First-principles data

rev-vdW-DF2 gives the fluorine atom adsorbed on the Al/Ni termination of NiAl(110) (1.4 F atoms per nm², energetically preferred site) (remark: has an imaginary mode, so a lower structure may lie near) an imaginary vibrational frequency of F in the fixed host (lowest of three modes) of 102 cm⁻¹, an imaginary vibrational frequency of F in the fixed host (middle of three modes) of 46 cm⁻¹ and a highest of three vibrational eigenfrequencies with only the F atom free to move of 554 cm⁻¹.